Calculated properties

## LaCu3O4 (space group No. 223)
PBEsol results
compression modulus: 171 GPa

## CuMnS2 (space group No. 33)
r2SCAN results
maximum atomic magnetic moment μ_max: 3.91 μ_B
volume magnetization μ_0M: 0.61 T
Fermi-level spin polarization magnitude: 100 %
energy advantage of parallel spin alignment over the best alternative arrangement: 58 meV per magnetic atom

## eta-Ti3N2
r2SCAN results
volume: 11.1 A^3/atom

## VMnFeSi (space group F-43m)
r2SCAN results
G: 174 GPa
Young's modulus of elasticity: 431 GPa

## TeSO5 (space group P-1)
HSE06 results
calculated E_gap: 4.94 eV

## La3Ni7Ge (space group No. 224)
r2SCAN results
remark: the magnetic order is undecided
total magnetic moment per atom: 0.07 μB/atom

## CaMg2Zn12GeF32 (space group No. 5)
r²SCAN+rVV10 results
calculated density: 4.64 g cm⁻³
energy relative to the most stable decomposition products: 38 meV atom⁻¹
cohesive energy of the solid: 4.02 eV per atom

## K4TeSe (space group No. 123)
r²SCAN+rVV10 results
calculated density: 2.47 g cm⁻³
energy relative to the most stable decomposition products: 8 meV atom⁻¹
cohesive energy of the solid: 2.72 eV per atom